{"compound": "V_O with added H near the a-SiO2/a-InGaZnO4 interface", "system": "0.1 Å from interface 2 on the amorphous SiO2 side", "method": "HSE", "remark": "one site in one model", "net spin moment (charge state -2) [μB]": 1, "length of the H atom's shortest bond, to Si (charge state -2) [Å]": 1.478, "intrinsic atomic orbital (IAO) charge of the H atom (charge state -2) [e]": -0.22, "largest Hirshfeld spin of one atom, on In (charge state -2) [μB]": 0.37}
{"compound": "N on Si's site with added H near the interface of pseudomorphic Si0.75Ge0.25 on Si(001)", "system": "within Si0.75Ge0.25, 0.3 Å from interface no. 1", "method": "TASK", "remark": "one site in one model; shallow levels aren't counted; the passivant doesn't stay bonded at the defect", "stable charge across the gap of Si0.75Ge0.25 [e]": 0.00}
{"compound": "α-cristobalite SiO2(101) slab bearing 4.9 single silanols (≡Si-OH) per square nanometer of surface", "system": "band of the Si-O stretch of O bonded to Si and W (mixed with the W-O stretch of O bonded to Si and W; one mode per cell) at the reacting site after the step O-SiMe3* + WF6 → O-WF5* + SiMe3F (earlier: SiMe3(NMe2) binds at O-H and loses NMe2 as HNMe2), slab model with a cell area of 1.6 nm²", "method": "r2SCAN+rVV10", "remark": "such values missed their lab check in r2SCAN+rVV10; the product may have lower forms", "harmonic wavenumber [cm-1]": 1035, "harmonic wavenumber with D in place of H [cm-1]": 1033}
{"compound": "one adsorbed Ni atom on an Pd(100) substrate", "method": "transition-state theory on r2SCAN+rVV10 with PBEsol's prefactor", "remark": "this method missed its lab check on barriers; the slab's magnetism may be an artefact; the prefactor is assumed, and may be tenfold off", "rate per path of exchange with a surface atom (25 °C) [s⁻¹]": 4.1, "rate per path of exchange with a surface atom (100 °C) [s⁻¹]": 1000, "rate per path of exchange with a surface atom (250 °C) [s⁻¹]": 580000, "rate per path of exchange with a surface atom (400 °C) [s⁻¹]": 1.9e+07}
{"compound": "amorphous In-Ga oxide (In:Ga = 1:2)", "system": "O atom (bonded to 1 In and 2 Ga; 3.37 Å from the defect) at an O vacancy holding one H (charge +1; as H on metal; the missing O was bonded to 1 In and 2 Ga; nearest metals Ga at 1.9 Å, In at 2.2 Å, Ga at 2.3 Å, Ga at 3.1 Å and Ga at 3.7 Å)", "method": "r²SCAN", "remark": "such values missed their lab check; a learned potential made the glass", "quadrupole coupling C_Q of ¹⁷O [MHz]": 5.49, "field-gradient asymmetry η": 0.10}
{"compound": "amorphous indium zinc oxide with an atomic In:Zn ratio of 1:5", "system": "O atom (bonded to 5 Zn; to 4 Zn without the defect; 2.98 Å from the defect) at an O vacancy (charge +2; the missing O was bonded to 4 Zn; nearest metals Zn at 2.1 Å, Zn at 2.4 Å, Zn at 2.5 Å, Zn at 3.1 Å and Zn at 3.2 Å)", "method": "r²SCAN", "remark": "not checked against measurements; a learned potential made the glass; includes a lasting rearrangement of the glass; without the cell's charged background, about 0.2 eV higher per unit of positive charge; with the core hole its sign may differ", "initial-state O 1s binding-energy shift (relative to its element's mean in the defect-free film) [eV]": 0.18, "initial-state O 1s binding-energy shift (relative to the same atom without the defect) [eV]": 0.20}
{"compound": "hydrogen interstitial defect in a-In-Ge-O, In/Ge = 5/1", "system": "mean of 3 sites each with 1 In neighbours, EF = E_CBM, ½H2 reference", "method": "HSE", "remark": "a learned potential made the glass; not checked against measurements", "formation energy (charge -1, counting only the hydride at -1) [eV]": 1.23}
{"compound": "Ru2Al3", "space_group": "I4/mmm", "system": "Co migration by the vacancy mechanism, on Al's site, paired with a vacancy of Al", "method": "r²SCAN", "remark": "not checked against measurements", "solute-vacancy binding energy (positive if they attract) [eV]": 0.13}
{"compound": "decomposition of Al(C2H5)3* to Al(C2H5)2* + C2H5* on acac-covered Al/Sc-terminated Al3Sc(111) at 2.5 acac/nm²", "system": "2.03 nm² cell, acac: acetylacetonate", "method": "RPBE//rev-vdW-DF2", "remark": "the layer rearranges into a higher form than its reference, and a lower one may exist; the clean surface's cell may differ in width", "energy of the transition state less that on the clean surface, both relative to the gas [eV]": 1.96}
{"compound": "amorphous Si3N4 terminated with 4.3 F and 4.3 NH per nm²", "system": "B atom (bonded to 3 Cl, and to N of the surface) of intact adsorbed BCl3, coverage 0.86 × 10¹⁴ cm⁻²", "method": "HSE06 ΔSCF on r2SCAN+rVV10 geometries", "remark": "not checked against measurements; one small patch, and a learned potential made the glass; the surface is metastable, as it has a lower form", "core-level B 1s binding-energy shift (relative to B bonded to 3 Cl in gaseous BCl3) [eV]": -2.90}
{"compound": "gas-phase silyl group transfer between VOCl3 and Si2Cl6 producing VO(SiCl3)Cl2 and SiCl4", "method": "PW6B95-D3(BJ)//ωB97X-D3(BJ)", "remark": "not checked against measurements", "activation enthalpy at 298 K (from separated reactants, singlet path) [kJ/mol]": 193.5}
{"compound": "Ni2Al3", "space_group": "P-3m1", "system": "randomly placed interstitial O atoms, 6.0 per 100 lattice sites, begun near sites of Ni, with those atoms pushed between the sites instead", "method": "LDA on PBEsol geometries", "remark": "not fully relaxed", "change in energy per interstitial (if begun instead on the site that a learned potential chose) [eV]": 0.90, "change in energy per interstitial (if begun instead on the site that a DFT search chose) [eV]": 0.66}
{"compound": "hexagonal GaN", "system": "Ga-site Ca adjacent to Ga-site Fe, charge -1, spin 5/2, about Cs symmetry, nucleus: Fe with 4 N at 1.89 to 2.00 Å, part of the defect and with the most spin", "method": "HSE", "net spin on the atom (in its Voronoi cell) [electrons]": 4.095, "net s spin on the atom (in its PAW sphere) [electrons]": 0.017, "net p spin on the atom (in its PAW sphere) [electrons]": 0.089, "net d spin on the atom (in its PAW sphere) [electrons]": 3.900}
{"compound": "3C-SiC", "system": "C-site Ca, off-centre Ca configuration, q = +2, n_def = 1 × 10^20 cm^-3, phonon–electron scattering omitted", "method": "HSE06 (partly with r2SCAN force constants) + T-matrix and Boltzmann transport", "remark": "the same calculation in r2SCAN missed its lab check on dopants that give free carriers; from a small supercell, whose images affect the defect strongly", "mean phonon-defect scattering rate from the mass change alone (2 THz) [ns⁻¹]": 0.069, "mean phonon-defect scattering rate from the mass change alone (3 THz) [ns⁻¹]": 0.40, "mean phonon-defect scattering rate from the mass change alone (4 THz) [ns⁻¹]": 1.5, "mean phonon-defect scattering rate from the mass change alone (6 THz) [ns⁻¹]": 15, "mean phonon-defect scattering rate from the mass change alone (8 THz) [ns⁻¹]": 65, "mean phonon-defect scattering rate from the mass change alone (12 THz) [ns⁻¹]": 28}
{"compound": "inward diffusion of P at the Ru(10-11) surface", "system": "1.5 P atoms/nm², from its most stable site on the surface to that 2.15 to 4.3 Å deep", "method": "RPBE + harmonic transition-state theory on rescaled rev-vdW-DF2 geometries and vibrations", "remark": "not checked against measurements; the saddle leads to a state with a displaced host atom", "log10 of the rate constant in s⁻¹ (200 °C)": -46.2, "log10 of the rate constant in s⁻¹ (300 °C)": -36.0, "log10 of the rate constant in s⁻¹ (400 °C)": -28.8}
{"compound": "adsorbate-free Rh(111) surface", "system": "ordered monolayer of the phosphonic acid C4H11O3P (R-PO(OH)2 → RPO3* + H2, R = butyl)", "method": "optB88-vdW on rev-vdW-DF2 geometries", "remark": "this kind of calculation missed its lab check", "packing density with the lowest energy per molecule (out of 3.22, 4.02 and 4.6) [molecules/nm²]": 3.22}
{"compound": "monoclinic HfO2", "system": "Hf-site Tc, q = -1, S = 1, approximate C1 symmetry", "method": "r2SCAN on HSE06 geometries", "net spin on all the Hf atoms [electrons]": 0.02, "net spin on all the O atoms [electrons]": 0.31, "net spin on all the Tc atoms [electrons]": 1.67}
{"compound": "non-crystalline ZrF4", "system": "reaction Zr* + 4 F* + 2 CH3OH(g) → Zr vacancy + ZrF2(OCH3)2(g) + 2 HF(g) at a top Zr atom (originally bonded to 6 F), in-plane supercell area: 1.39 nm2", "method": "RPBE//r2SCAN+rVV10", "remark": "r2SCAN+rVV10 missed its lab check on which materials etch; one site of one small amorphous model", "overall reaction energy per atom removed [eV]": 2.26}
{"compound": "rutile SnO2", "space_group": "#136", "system": "Sn-site Ga, in the q = -1 charge state", "method": "HSE06 (partly with r2SCAN force constants) + T-matrix", "remark": "not checked against measurements; the defect's scattering is probably a little low; a charged defect's resonance can depend on the cell's size", "lowest resonant phonon-scattering frequency (sharp or broad, from the scattering phase shifts) [THz]": 4.2}
{"compound": "hexagonal La2O3(0001) hydroxylated to 10.0 OH groups/nm²", "system": "surface O atom (bonded to 3 La, and to Al of the adsorbate; 0.7 Å below the adsorbate-free surface's top heavy atom) beside the adsorbed product of the step O-H* + AlMe2(OiPr) → O-AlMe(OiPr)* + CH4, coverage 0.83 × 10¹⁴ cm⁻²", "method": "r2SCAN ΔSCF on r2SCAN+rVV10 geometries", "remark": "its lab check passed, but had no case like this; one of several forms of this termination; the surface is metastable, as it has a lower form; the product may have lower forms; a little less sure, as it converged slowly", "core-level O 1s binding energy (from the vacuum level of the adsorbate-free surface, calibrated to one measured line) [eV]": 532.82}
{"compound": "the product complex of the gas-phase ligand exchange MoHCl4 + AlH3 → MoH2Cl3 + AlH2Cl", "system": "doublet", "method": "ωB97M-V//ωB97X-D3(BJ) (ωB97X-V for some structures)", "remark": "not checked against measurements", "enthalpy at 298 K relative to the separated reactants [kJ/mol]": -263.6}
{"compound": "borosilicate glass with four B to 15 Si (modelled as Si30B8O72)", "system": "one triplet O2 molecule, at one cell's bottleneck, in a ring of 8 Si, 2 B and 10 O atoms, centred 1.85 Å from the nearest atom of the undisturbed glass, closest contact O to O 2.44 Å", "method": "transition-state theory on r2SCAN+rVV10", "remark": "not checked against measurements; the glass is a bond-switching model; the search can miss sites where the gas takes an electron or reacts; uncertain by an order of magnitude or more; a real film may be far more permeable", "log10 of the permeability in mol/(m s Pa) (that cell's, dilute gas, 25 °C)": -28.8, "log10 of the permeability in mol/(m s Pa) (that cell's, dilute gas, 200 °C)": -23.7, "log10 of the permeability in mol/(m s Pa) (that cell's, dilute gas, 400 °C)": -21.0, "log10 of the permeability in mol/(m s Pa) (that cell's, dilute gas, 900 °C)": -18.2}
{"compound": "reaction Ni(dmap)2* → Ni(dmap)* + dmap* on Ni/Si-terminated NiSi(111) precovered with 7.8 Ni per nm²", "system": "1.54 nm² cell, dmap: 1-dimethylamino-2-propoxide", "method": "harmonic transition-state theory on optB88-vdW//rev-vdW-DF2", "remark": "the same calculation in rev-vdW-DF2 missed its lab check on clean surfaces' barriers; the barrier may be too high, as the path starts above the reactants' lowest state; DFT didn't follow the whole path; may be too fast, as any rise to the separated fragments isn't counted", "log10 of the forward rate constant in s⁻¹ (200 °C)": 9.0, "log10 of the forward rate constant in s⁻¹ (300 °C)": 9.6, "log10 of the forward rate constant in s⁻¹ (400 °C)": 10.1, "log10 of the reaction probability per collision from the gas (300 °C)": 0.0}
{"compound": "F-43m phase of InP with Al-for-In substitution at 6.25% of the In positions (doping level 1.2×10²¹ cm⁻³)", "system": "periodic dopant array, charge state q = 0, cell fixed to the undoped r2SCAN+rVV10 lattice, no SOC", "method": "r²SCAN", "remark": "not checked against measurements", "dopant scattering potential for electrons (rms matrix element times cell volume, between states 1.07 Å⁻¹ apart and 0.81 eV from the band edge) [eV Å³]": 14}
{"compound": "(001)-oriented tetragonal PbTiO3 film (P4mm) sandwiched between shorted oxygen-terminated IrO2(110) electrodes", "system": "11 cation planes thick, ending in TiO2, rutile IrO2 strained to fit the film, abrupt single-domain model, planes counted from the interface that the polarization points away from", "method": "r2SCAN+rVV10", "remark": "not checked against measurements; an electrode reconstructed", "mean cation Bader charge in cation plane 7 [e]": 2.29, "mean cation Bader charge in cation plane 8 [e]": 1.43, "mean cation Bader charge in cation plane 9 [e]": 2.28, "mean cation Bader charge in cation plane 10 [e]": 1.35, "mean cation Bader charge in cation plane 11 [e]": 2.21}
{"compound": "interstitial C near the interface of SiO2 on 4H-SiC(11-20)", "system": "4.6 Å into the amorphous SiO2 from interface 2, bonded to 1 O + 1 Si at charge +2, bonded to 1 O + 2 Si at charge -2", "method": "TASK", "remark": "one site in one model; one charge is only metastable; includes a wider rearrangement of the stack; not converged with the cell's size; the same calculation in HSE06 missed its lab check", "transition level above valence band of 4H-SiC (0/-1) [eV]": 3.08}
{"compound": "amorphous gallium zinc oxide with an atomic Ga:Zn ratio of 1:1", "system": "Zn atom (bonded to 3 O; to 4 O without the defect; 1.72 Å from the defect) at an O vacancy (charge 0; the missing O was bonded to 1 Ga and 2 Zn; nearest metals Ga at 1.5 Å, Zn at 1.6 Å, Zn at 1.7 Å, Zn at 3.5 Å and Zn at 3.6 Å)", "method": "r²SCAN", "remark": "not checked against measurements; a learned potential made the glass; with the core hole its sign may differ", "initial-state Zn 1s binding-energy shift (relative to its element's mean in the defect-free film) [eV]": 0.79, "initial-state Zn 1s binding-energy shift (relative to the same atom without the defect) [eV]": 1.09}
{"compound": "Cu", "space_group": "Fm-3m", "system": "adsorbed atomic I on the (111) surface, unreconstructed, with the A step (close-packed, with a square microfacet), on the vicinal (557) surface with terraces 12.4 Å wide, one I per 7.6 Å of step, with I at the step, bonded to 2 Cu of the step's edge, 2 Cu of the step's foot and 1 Cu of the terrace", "method": "GGA-PBEsol", "remark": "converged only to about 0.04 eV", "change in the work function from the clean surface's [eV]": -0.09}
{"compound": "thermal ALD of Mo on Mo(111) using MoO2(acac)2 followed by Si2H6", "system": "doses: 10 Pa for 2 s then 100 Pa for 10 s, with 5 s purges, acac: acetylacetonate", "method": "a mean-field microkinetic model on optB88-vdW//rev-vdW-DF2 (worse than guessing on published processes)", "remark": "this model missed its lab check; the precursor already loosens a ligand as it lands; the model has no sink for the precursor's carbon, so any that stays limits growth; no growth of Mo, with solid SiC favoured; that may be false, as this functional puts deposition too far uphill", "net Mo growth per cycle (300 °C) [atoms/nm²]": 0.00, "net Mo growth per cycle (400 °C) [atoms/nm²]": 0.00}
{"compound": "regular Hf-O bond near the interface of the (100) face of orthorhombic Hf0.5Zr0.5O2 on amorphous Al2O3", "system": "0.0 Å into the amorphous Al2O3 from interface 1, total charge 0, reaction: among the atoms of Hf-O + H2O, a step that breaks Al-O, Al-O, Al-O and O-H and forms Zr-O, Hf-O, Al-O, Al-O, Al-O and O-H", "method": "r2SCAN + transition-state theory with a kT/h prefactor", "remark": "one path at one site in one model; a more direct path may be much lower; not checked against measurements", "log10 of the zero-point-corrected forward rate per second (at 125 °C)": -1.3, "log10 of the zero-point-corrected forward rate per second (at 400 °C)": 4.8, "log10 of the zero-point-corrected reverse rate per second (at 125 °C)": -0.4, "log10 of the zero-point-corrected reverse rate per second (at 400 °C)": 5.2}
{"compound": "the gas-phase ligand exchange MoH(O)2Br + SiH4 → MoH2(O)2 + SiH3Br", "method": "transition-state theory with Eckart tunneling on ωB97M-V//ωB97X-D3(BJ)", "remark": "not checked against measurements", "log10 of the rate constant in cm³ molecule⁻¹ s⁻¹ (100 °C, high-pressure limit)": -25.6, "log10 of the rate constant in cm³ molecule⁻¹ s⁻¹ (200 °C, high-pressure limit)": -23.0, "log10 of the rate constant in cm³ molecule⁻¹ s⁻¹ (300 °C, high-pressure limit)": -21.3, "log10 of the rate constant in cm³ molecule⁻¹ s⁻¹ (400 °C, high-pressure limit)": -20.1}
{"compound": "TaN", "space_group": "#225", "system": "unsupported (100) film with a thickness of 0.66 nm, made, 3-layer slab at 300 K, current in the [011] direction", "method": "r²SCAN", "remark": "not checked against measurements", "ballistic conductance per width [G₀/nm]": 15.1, "ballistic conductance per cross-sectional area [×10¹⁵ S/m²]": 1.77, "ratio to the bulk's ballistic conductance per area": 1.08, "ratio to the bulk's conductivity (at the same constant relaxation time)": 0.775}